- InGaSeTe (space group R3m), nanosheet, 2 monolayers: PBE+D3(BJ) (remark: doubtful) CBM depth below vacuum 4.6 eV
- BiSbTe₂Se (space group R3m), nanosheet, 3 monolayers: HSE06@PBE (remark: doubtful) CBM depth below vacuum 5.1 eV
- ZrLi (space group P4/nmm), (100) face, 9.0 Å thick film: PBEsol average nearest-neighbor distance 2.930 Å, film thickness (nucleus to nucleus) 8.865 Å, shortest interatomic distance d_min 2.875 Å
- V₂CP MAX phase, (112̄0) face, 6.1 Å thick film: WC work function Φ 4.3 eV
- Ta₂WMoP₄ (space group Amm2), neutral Ta monovacancy (site 1 of 2), 24-atom simulation cell, with respect to the elemental phases: PBE (remark: doubtful: it includes the strain energy of another functional's geometry) defect formation enthalpy ΔHf 3.3 eV
- PbSi₃C₃Sn, P atom occupying a C lattice site (site 1 of 3) in a sheet, 16.7% P doping: vdW-DF (remark: doubtful) electronic density of states near the Fermi level (within about 0.4 eV) 0.103 states/eV per atom
- PbZnPF (space group P4/nmm), (100) face, 7.9 Å thick film: HSE06@PBE calculated energy gap 1.8 eV
- SnHfO3 (space group R-3): PBE (remark: doubtful: it includes the strain energy of another functional's geometry) E_form -2.6 eV atom⁻¹